Calculated properties

LiFeSn2O6 in C2/c, (001) surface, 5.5 Å film | LDA+U (remark: not the ground state) | largest spin moment on one atom 4.142 μB